MgV2Si4O10(OH)F [P1] by r²SCAN+U => shear modulus 27 GPa, Young's modulus E 70 GPa
CsLaMgTe₃ [Cmcm], Li(Mg) center by r²SCAN, against HSE06's band edges => acceptor level position above E_v 0.58 eV, depth of the defect's deepest level from the nearer band edge 0.58 eV, peak position of the acceptor luminescence band 1.32 eV, classical capture barrier height in the configuration coordinate diagram 0.62 eV
HfRuIrIn [F-43m], (111) surface by DFT-PBEsol => E_surf 2.60 J m⁻²
Ru3GaAs2 [P212121] by r²SCAN+rVV10 => total magnetic moment per atom 0.17 μB per atom
half-Heusler PdSbY, elements: metals by DFT-r2SCAN (remark: another defect is cheaper) => minimum swap energy ΔE_swap over pairs of unlike atoms 6.74 eV
Al₁₀Fe₄Ni₅ [R-3m] by DFT-r2SCAN => shear modulus 116 GPa, Young's modulus E 270 GPa
Co₂MnV [Fm-3m] by DFT-r2SCAN => volume 11.9 Å3/atom
(11-20)-oriented Ga₅Li₆N₇ surface [R3m] by DFT-r2SCAN => IP 4.12 eV
Au₂S₂Sr [I4₁/amd] by the study of doping limits (r²SCAN+rVV10, against HSE06's band edges) => E_CBM − E_pin for n-type doping 0.89 eV
Cu₆STe₃ [R3c] by r²SCANh => formation enthalpy -0.12 eV/atom
(110)-oriented AlAu₂Ni surface [P4mm], nonmagnetic calculation by DFT-r2SCAN => E_vac − E_F 4.86 eV
I₂Mg₃Te₂ [R-3m] by DFT-HSE06 => theoretical E_gap 1.85 eV